Simulation summary

At the r2SCAN meta-GGA level, Li5CaF7 [Cmcm] shows a calculated density of 2.84 g/cm³, an energy above the convex hull of competing phases of 30 meV atom⁻¹ and an atomization energy per atom of 4.63 eV per atom.